Relaxed structures from a DFT study of interstitial Mn at the perfect 60° dislocation in Si (Fd-3m)

They can include metastable forms and reference structures, such as a clean host or a free molecule. Learned potentials proposed many of the starting structures, and made any amorphous part.

The defect in the dipole's cell (MnSi576, net moment 5 μB), relaxed in r2SCAN:
577
Lattice="18.2425 -18.9558 -1.0481 21.6862 18.9558 0.6063 0 0 15.3992" pbc="T T T"
Si 23.826 -0.402 -0.182
Si 25.966 0.443 -0.194
Si 17.624 -2.76 -0.061
Si 19.836 -16.195 0.009
Si 22.116 -15.393 0.022
Si 22.26 -5.923 0.049
Si 15.474 -3.596 0.007
Si 22.105 -3.558 -0.034
Si 24.313 -2.739 -0.014
Si 15.505 -15.431 0.07
Si 15.652 -13.08 0.137
Si 22.282 -13.027 0.071
Si 24.553 -12.266 0.112
Si 17.856 -12.244 0.089
Si 17.896 -9.886 0.107
Si 24.597 -9.873 0.109
Si 20.106 -9.08 0.082
Si 13.498 -6.83 0.146
Si 20.049 -6.718 0.051
Si 26.841 -6.651 0.122
Si 15.64 -5.948 0.087
Si 29.092 -3.312 0.14
Si 11.29 -3.177 0.144
Si 13.543 -9.148 0.176
Si 26.851 -9.076 0.168
Si 29.092 -5.765 0.186
Si 11.345 -9.881 0.343
Si 10.885 -0.929 0.331
Si 31.531 -2.646 0.351
Si 9.121 -6.14 0.484
Si 38.805 -0.43 0.516
Si 32.24 -0.341 0.451
Si 34.508 0.395 0.528
Si 6.905 -6.779 0.605
Si 9.134 -3.854 0.589
Si 34.975 2.727 0.726
Si 4.973 -2.741 0.755
Si 30.808 3.838 0.9
Si 33.035 6.768 0.881
Si 5.423 -0.406 0.968
Si 7.699 0.313 1.037
Si 1.145 0.422 0.973
Si 30.82 6.125 1.001
Si 8.399 2.62 1.134
Si 28.594 9.87 1.143
Si 29.055 0.91 1.152
Si 28.651 3.159 1.335
Si 10.84 3.287 1.342
Si 10.841 5.74 1.297
Si 26.438 6.822 1.336
Si 13.084 9.053 1.315
Si 26.394 9.141 1.307
Si 24.289 13.075 1.348
Si 17.677 5.908 1.433
Si 24.297 5.938 1.395
Si 13.093 6.628 1.36
Si 19.887 6.707 1.431
Si 19.832 9.07 1.399
Si 15.338 9.852 1.373
Si 22.042 9.88 1.375
Si 15.382 12.245 1.37
Si 22.084 12.24 1.394
Si 17.653 13.008 1.411
Si 24.438 15.427 1.417
Si 15.623 2.722 1.496
Si 22.313 2.748 1.543
Si 17.832 3.543 1.515
Si 24.463 3.585 1.476
Si 17.822 15.374 1.463
Si 20.101 16.188 1.473
Si 13.972 -0.459 1.674
Si 20.54 -0.413 1.726
Si 16.112 0.386 1.663
Si 22.717 0.406 1.734
Si 27.19 -0.296 1.753
Si 18.774 -15.391 1.946
Si 18.754 -3.566 1.88
Si 25.543 -3.499 1.943
Si 14.371 -2.808 1.927
Si 20.939 -2.76 1.869
Si 16.544 -16.24 1.972
Si 18.943 -13.033 2.003
Si 21.178 -12.23 1.997
Si 21.225 -9.864 2.007
Si 16.8 -9.095 2.037
Si 23.461 -9.076 2.023
Si 16.737 -6.742 2.012
Si 23.42 -6.698 1.986
Si 18.922 -5.926 1.968
Si 25.654 -5.883 2.023
Si 12.357 -3.905 2.048
Si 27.784 -2.612 1.999
Si 14.588 -12.262 2.068
Si 14.617 -9.924 2.096
Si 27.973 -9.925 2.111
Si 30.224 -6.629 2.135
Si 12.432 -6.188 2.123
Si 32.511 -5.893 2.243
Si 10.239 -9.165 2.307
Si 32.633 -3.509 2.282
Si 34.974 -2.773 2.345
Si 31.179 0.704 2.269
Si 10.227 -6.863 2.368
Si 35.518 -0.449 2.434
Si 8.113 -2.948 2.549
Si 37.777 0.383 2.456
Si 5.855 -5.958 2.554
Si 5.924 -3.63 2.649
Si 33.973 3.608 2.665
Si 10.838 -0.897 2.776
Si 31.77 2.927 2.761
Si 34.069 5.939 2.774
Si 2.185 -0.393 2.899
Si 4.47 0.414 2.937
Si 8.559 -0.666 2.958
Si 4.957 2.748 2.995
Si 29.723 6.825 2.977
Si 29.699 9.13 3.037
Si 7.3 3.468 3.06
Si 7.423 5.858 3.093
Si 27.555 6.052 3.24
Si 9.709 6.597 3.198
Si 11.96 9.895 3.221
Si 25.303 9.942 3.225
Si 12.148 2.622 3.322
Si 14.285 5.871 3.306
Si 16.519 6.685 3.345
Si 23.19 6.73 3.318
Si 16.477 9.064 3.308
Si 23.132 9.085 3.294
Si 18.715 9.852 3.325
Si 18.764 12.219 3.334
Si 25.333 12.269 3.259
Si 21 13.029 3.33
Si 25.565 2.797 3.417
Si 14.396 3.489 3.385
Si 21.178 3.558 3.448
Si 27.652 3.727 3.363
Si 21.007 5.916 3.363
Si 21.173 15.39 3.389
Si 23.414 16.228 3.372
Si 12.686 0.303 3.502
Si 18.996 2.746 3.462
Si 17.221 -0.424 3.631
Si 19.386 0.4 3.623
Si 23.927 -0.391 3.681
Si 26.094 0.487 3.679
Si 22.108 -3.553 3.815
Si 17.632 -2.766 3.796
Si 24.324 -2.739 3.837
Si 19.834 -16.191 3.861
Si 15.487 -15.431 3.902
Si 22.111 -15.385 3.872
Si 22.281 -13.022 3.92
Si 17.853 -12.246 3.936
Si 20.106 -9.08 3.93
Si 20.05 -6.716 3.897
Si 15.639 -5.955 3.942
Si 22.263 -5.919 3.897
Si 15.485 -3.601 3.852
Si 11.212 -2.998 3.857
Si 15.645 -13.077 3.972
Si 24.551 -12.262 3.959
Si 17.894 -9.886 3.955
Si 24.595 -9.871 3.956
Si 26.849 -9.077 4.016
Si 13.511 -6.871 4.05
Si 26.837 -6.653 3.97
Si 29.086 -5.77 4.03
Si 29.077 -3.32 3.979
Si 13.547 -9.181 4.054
Si 11.343 -9.908 4.199
Si 31.497 -2.654 4.187
Si 32.066 -0.321 4.208
Si 9.13 -6.095 4.319
Si 34.405 0.406 4.305
Si 6.916 -6.754 4.446
Si 9.126 -3.796 4.412
Si 38.814 -0.435 4.364
Si 4.998 -2.742 4.623
Si 34.948 2.724 4.552
Si 33.027 6.736 4.737
Si 1.131 0.429 4.817
Si 30.821 3.779 4.769
Si 5.524 -0.417 4.86
Si 30.813 6.079 4.863
Si 7.869 0.292 4.976
Si 8.432 2.626 4.994
Si 28.599 9.891 4.985
Si 26.425 6.864 5.127
Si 26.391 9.174 5.126
Si 10.855 3.295 5.2
Si 10.847 5.744 5.151
Si 24.298 5.945 5.239
Si 13.096 6.63 5.211
Si 13.085 9.053 5.165
Si 15.338 9.85 5.225
Si 22.043 9.879 5.227
Si 15.383 12.241 5.223
Si 22.086 12.241 5.247
Si 24.295 13.07 5.21
Si 15.612 2.722 5.343
Si 28.73 2.99 5.314
Si 24.455 3.59 5.329
Si 17.673 5.904 5.284
Si 19.886 6.704 5.285
Si 19.832 9.069 5.253
Si 17.654 13.002 5.261
Si 17.825 15.365 5.307
Si 24.454 15.425 5.282
Si 20.099 16.184 5.325
Si 22.307 2.754 5.386
Si 17.828 3.537 5.366
Si 13.84 -0.503 5.497
Si 16.008 0.375 5.498
Si 22.717 0.411 5.55
Si 20.553 -0.413 5.558
Si 18.759 -3.569 5.733
Si 20.942 -2.76 5.719
Si 27.246 -0.327 5.672
Si 16.524 -16.225 5.817
Si 18.765 -15.39 5.796
Si 21.176 -12.232 5.848
Si 23.416 -6.702 5.836
Si 18.93 -5.927 5.818
Si 12.286 -3.737 5.81
Si 25.537 -3.51 5.795
Si 14.374 -2.811 5.763
Si 18.938 -13.032 5.853
Si 14.607 -12.277 5.922
Si 21.222 -9.865 5.857
Si 16.805 -9.093 5.887
Si 23.459 -9.081 5.873
Si 16.746 -6.739 5.862
Si 12.384 -6.062 5.939
Si 25.65 -5.892 5.875
Si 27.784 -2.646 5.856
Si 14.633 -9.95 5.955
Si 27.973 -9.921 5.961
Si 30.221 -6.625 5.983
Si 10.24 -9.143 6.143
Si 32.506 -5.886 6.089
Si 32.622 -3.496 6.123
Si 10.217 -6.839 6.205
Si 34.965 -2.787 6.186
Si 35.506 -0.465 6.179
Si 31.382 0.639 6.228
Si 37.77 0.395 6.285
Si 5.873 -5.954 6.408
Si 8.175 -2.949 6.422
Si 29.097 0.882 6.37
Si 5.968 -3.622 6.513
Si 34.019 3.602 6.527
Si 31.833 2.917 6.63
Si 34.09 5.934 6.628
Si 2.161 -0.389 6.729
Si 4.428 0.426 6.748
Si 4.958 2.753 6.836
Si 29.713 6.845 6.813
Si 8.76 -0.724 6.916
Si 7.301 3.483 6.9
Si 7.422 5.868 6.938
Si 29.702 9.148 6.878
Si 9.709 6.603 7.046
Si 27.581 3.901 7.122
Si 27.503 6.183 7.053
Si 23.138 9.086 7.145
Si 11.959 9.898 7.07
Si 25.322 9.916 7.086
Si 25.352 12.254 7.115
Si 12.15 2.59 7.181
Si 14.392 3.479 7.238
Si 14.281 5.863 7.158
Si 21.016 5.914 7.214
Si 16.515 6.68 7.196
Si 23.199 6.733 7.169
Si 16.475 9.058 7.158
Si 18.711 9.852 7.176
Si 18.759 12.22 7.187
Si 20.995 13.026 7.182
Si 21.164 15.387 7.239
Si 23.398 16.232 7.215
Si 18.999 2.746 7.312
Si 25.57 2.797 7.255
Si 21.184 3.554 7.301
Si 17.22 -0.419 7.446
Si 12.748 0.276 7.426
Si 23.825 -0.401 7.518
Si 19.398 0.399 7.454
Si 25.966 0.445 7.503
Si 17.624 -2.761 7.639
Si 19.838 -16.194 7.707
Si 22.117 -15.393 7.721
Si 22.262 -5.921 7.748
Si 15.474 -3.596 7.706
Si 22.105 -3.557 7.666
Si 24.314 -2.738 7.684
Si 15.522 -15.413 7.783
Si 15.657 -13.066 7.835
Si 22.282 -13.027 7.77
Si 24.553 -12.267 7.811
Si 17.861 -12.237 7.789
Si 17.898 -9.88 7.806
Si 24.595 -9.874 7.808
Si 20.108 -9.077 7.782
Si 13.497 -6.83 7.845
Si 20.05 -6.716 7.75
Si 26.837 -6.656 7.821
Si 15.64 -5.948 7.786
Si 29.08 -3.326 7.839
Si 11.29 -3.178 7.843
Si 13.543 -9.149 7.873
Si 26.849 -9.08 7.867
Si 29.086 -5.776 7.884
Si 11.343 -9.876 8.039
Si 10.885 -0.93 8.03
Si 31.511 -2.672 8.059
Si 32.22 -0.378 8.142
Si 34.541 0.344 8.124
Si 9.122 -6.14 8.181
Si 38.795 -0.429 8.214
Si 6.906 -6.78 8.303
Si 9.134 -3.854 8.288
Si 34.999 2.74 8.419
Si 4.974 -2.741 8.455
Si 30.808 3.833 8.578
Si 33.027 6.772 8.561
Si 5.424 -0.406 8.668
Si 7.7 0.313 8.737
Si 1.139 0.424 8.674
Si 30.815 6.124 8.701
Si 29.004 0.943 8.802
Si 8.399 2.62 8.833
Si 28.595 9.869 8.84
Si 28.642 3.188 9.037
Si 10.84 3.287 9.041
Si 10.841 5.739 8.996
Si 26.439 6.821 9.034
Si 13.083 9.051 9.014
Si 26.395 9.14 9.007
Si 24.29 13.073 9.048
Si 17.676 5.907 9.132
Si 24.297 5.938 9.094
Si 13.092 6.627 9.059
Si 19.888 6.706 9.131
Si 19.833 9.069 9.1
Si 15.337 9.85 9.073
Si 22.042 9.878 9.076
Si 15.38 12.242 9.07
Si 22.085 12.238 9.094
Si 17.649 13.012 9.113
Si 24.44 15.425 9.117
Si 15.622 2.722 9.195
Si 22.315 2.748 9.242
Si 17.831 3.543 9.215
Si 24.465 3.586 9.174
Si 17.817 15.38 9.164
Si 20.096 16.189 9.177
Si 13.972 -0.459 9.374
Si 20.541 -0.412 9.426
Si 16.112 0.386 9.363
Si 22.719 0.406 9.435
Si 27.183 -0.302 9.456
Si 18.788 -15.383 9.645
Si 18.754 -3.565 9.58
Si 25.54 -3.498 9.643
Si 14.371 -2.808 9.626
Si 20.939 -2.759 9.569
Si 16.563 -16.227 9.675
Si 18.948 -13.026 9.702
Si 21.183 -12.226 9.697
Si 21.227 -9.861 9.706
Si 16.801 -9.092 9.737
Si 23.463 -9.075 9.723
Si 16.737 -6.739 9.712
Si 23.42 -6.696 9.685
Si 18.922 -5.925 9.667
Si 25.654 -5.884 9.723
Si 12.358 -3.905 9.747
Si 27.782 -2.616 9.699
Si 14.595 -12.254 9.769
Si 14.614 -9.916 9.797
Si 27.971 -9.929 9.811
Si 30.217 -6.637 9.835
Si 12.432 -6.188 9.823
Si 32.504 -5.908 9.944
Si 10.237 -9.162 10.005
Si 32.618 -3.528 9.983
Si 34.949 -2.778 10.045
Si 31.075 0.656 9.985
Si 10.226 -6.861 10.066
Si 35.529 -0.459 10.134
Mn 33.5 1.211 10.082
Si 8.114 -2.949 10.248
Si 37.778 0.402 10.154
Si 5.856 -5.959 10.252
Si 5.925 -3.631 10.348
Si 33.99 3.671 10.376
Si 10.839 -0.897 10.476
Si 31.719 2.963 10.488
Si 34.055 5.998 10.476
Si 2.183 -0.393 10.597
Si 4.468 0.413 10.636
Si 8.56 -0.667 10.658
Si 4.958 2.748 10.694
Si 29.719 6.828 10.675
Si 29.697 9.133 10.736
Si 7.301 3.467 10.76
Si 7.422 5.857 10.793
Si 27.551 6.054 10.943
Si 9.709 6.595 10.897
Si 11.957 9.89 10.92
Si 25.304 9.94 10.926
Si 12.148 2.622 11.022
Si 14.284 5.871 11.006
Si 16.519 6.684 11.044
Si 23.191 6.729 11.018
Si 16.477 9.063 11.008
Si 23.133 9.084 10.994
Si 18.714 9.853 11.024
Si 18.763 12.221 11.033
Si 25.335 12.267 10.958
Si 21 13.028 11.03
Si 25.564 2.798 11.117
Si 14.395 3.489 11.084
Si 21.178 3.557 11.147
Si 27.651 3.729 11.076
Si 21.008 5.915 11.062
Si 21.173 15.388 11.088
Si 23.414 16.227 11.071
Si 12.686 0.303 11.201
Si 18.995 2.746 11.161
Si 17.221 -0.423 11.33
Si 19.386 0.4 11.323
Si 23.929 -0.39 11.382
Si 26.098 0.49 11.385
Si 22.108 -3.551 11.515
Si 17.633 -2.766 11.495
Si 24.324 -2.738 11.539
Si 19.84 -16.19 11.561
Si 15.51 -15.409 11.597
Si 22.115 -15.385 11.572
Si 22.282 -13.021 11.62
Si 17.861 -12.237 11.635
Si 20.109 -9.076 11.63
Si 20.052 -6.713 11.597
Si 15.64 -5.954 11.642
Si 22.265 -5.917 11.597
Si 15.485 -3.6 11.552
Si 11.213 -2.998 11.557
Si 15.652 -13.06 11.675
Si 24.551 -12.262 11.659
Si 17.898 -9.88 11.655
Si 24.595 -9.872 11.656
Si 26.848 -9.08 11.716
Si 26.833 -6.657 11.67
Si 29.081 -5.778 11.731
Si 29.067 -3.331 11.679
Si 13.547 -9.178 11.757
Si 13.51 -6.867 11.75
Si 11.339 -9.893 11.901
Si 31.482 -2.671 11.881
Si 32.045 -0.345 11.914
Si 9.131 -6.095 12.019
Si 6.916 -6.753 12.145
Si 9.126 -3.796 12.112
Si 38.807 -0.436 12.061
Si 34.455 0.391 12.118
Si 4.999 -2.742 12.321
Si 34.977 2.747 12.266
Si 1.127 0.43 12.514
Si 30.807 3.794 12.51
Si 33.017 6.753 12.454
Si 5.524 -0.418 12.558
Si 30.803 6.094 12.567
Si 7.87 0.291 12.675
Si 8.432 2.626 12.694
Si 28.598 9.893 12.685
Si 26.425 6.862 12.833
Si 26.391 9.173 12.828
Si 10.855 3.294 12.9
Si 10.847 5.743 12.851
Si 24.298 5.944 12.939
Si 13.096 6.629 12.911
Si 13.084 9.052 12.865
Si 15.338 9.848 12.925
Si 22.043 9.879 12.927
Si 15.382 12.237 12.924
Si 22.087 12.24 12.946
Si 24.296 13.069 12.909
Si 15.612 2.722 13.043
Si 28.72 2.977 13.027
Si 24.453 3.589 13.03
Si 17.673 5.904 12.984
Si 19.886 6.704 12.984
Si 19.832 9.069 12.951
Si 17.651 13.006 12.958
Si 17.82 15.371 13.005
Si 24.455 15.425 12.98
Si 20.096 16.185 13.019
Si 22.306 2.753 13.085
Si 17.828 3.537 13.065
Si 13.84 -0.503 13.197
Si 16.008 0.375 13.198
Si 20.553 -0.413 13.257
Si 22.717 0.411 13.25
Si 18.759 -3.569 13.434
Si 20.943 -2.76 13.419
Si 27.254 -0.322 13.378
Si 16.529 -16.227 13.514
Si 18.768 -15.391 13.493
Si 21.176 -12.232 13.548
Si 23.416 -6.702 13.537
Si 18.93 -5.926 13.519
Si 12.286 -3.736 13.511
Si 25.539 -3.509 13.497
Si 14.374 -2.811 13.464
Si 18.939 -13.033 13.552
Si 14.608 -12.272 13.627
Si 21.222 -9.865 13.557
Si 16.806 -9.091 13.588
Si 23.46 -9.08 13.573
Si 16.746 -6.737 13.563
Si 12.384 -6.061 13.64
Si 25.651 -5.891 13.576
Si 27.786 -2.644 13.559
Si 14.635 -9.946 13.658
Si 27.973 -9.921 13.661
Si 30.221 -6.625 13.684
Si 32.506 -5.885 13.788
Si 32.624 -3.495 13.821
Si 10.239 -9.141 13.85
Si 10.216 -6.838 13.908
Si 34.968 -2.785 13.886
Si 31.387 0.644 13.929
Si 35.515 -0.467 14.004
Si 37.776 0.393 13.987
Si 5.873 -5.954 14.108
Si 8.175 -2.949 14.122
Si 29.104 0.876 14.104
Si 5.968 -3.622 14.212
Si 34.021 3.62 14.235
Si 31.838 2.923 14.347
Si 34.089 5.948 14.334
Si 2.161 -0.388 14.426
Si 4.428 0.426 14.445
Si 4.958 2.753 14.536
Si 29.709 6.852 14.522
Si 8.76 -0.724 14.616
Si 7.301 3.483 14.601
Si 7.422 5.869 14.638
Si 29.7 9.153 14.578
Si 9.709 6.603 14.746
Si 27.577 3.892 14.835
Si 27.504 6.175 14.758
Si 23.138 9.086 14.845
Si 11.96 9.898 14.77
Si 25.321 9.917 14.786
Si 25.352 12.254 14.814
Si 12.15 2.591 14.881
Si 14.392 3.479 14.938
Si 14.281 5.863 14.858
Si 21.016 5.914 14.913
Si 16.515 6.68 14.896
Si 23.199 6.732 14.869
Si 16.476 9.058 14.858
Si 18.711 9.852 14.874
Si 18.759 12.22 14.882
Si 20.995 13.027 14.878
Si 21.164 15.387 14.934
Si 23.398 16.232 14.911
Si 18.998 2.746 15.011
Si 25.564 2.793 14.955
Si 21.183 3.554 15
Si 17.22 -0.419 15.145
Si 12.748 0.276 15.126
Si 19.397 0.399 15.153
